near-interface oxygen vacancy at SiO<sub>2</sub>/4H-SiC(1-100), at a depth of 2.0 Å in amorphous SiO<sub>2</sub> from interface 1, 2-fold coordinated by Si / TASK (remark: one site in one model; one charge is only metastable; a nearby site is lower; a lower state of another sort isn't counted; the carrier is trapped on other atoms nearby; the same calculation in HSE06 missed its lab check) / defect level (-1/-2) above E<sub>V</sub> of 4H-SiC 3.83 eV